Computed values

Compound & Case & Method & Remark & Reaction barrier measured from the adsorbed reactant [eV] & Reverse reaction barrier with respect to separately adsorbed products [eV] & Change in apparent activation energy relative to the clean surface, both measured from the gas phase [eV] \\
\hline
HCHO* → CH$_2$* + O* on Ru(0001) precovered with 5.9 CH$_3$/nm² & lateral cell area: 1.02 nm² & rev-vdW-DF2 & this method missed its lab check on clean surfaces' barriers & 0.86 & 1.78 & 0.27 \\